r2SCAN+rVV10 run on bare Pt(111) surface, surface Pt atom (bonded to 9 Pt, and to N of the adsorbate; 0.2 Å above the adsorbate-free surface's top heavy atom) beside intact adsorbed SiMe3(NMe2), coverage 0.94 per nm² finished: shortest bond length Pt-Pt = 2.80 Å, longest bond length Pt-Pt = 2.95 Å, bond length Pt-N (to the adsorbate) = 2.24 Å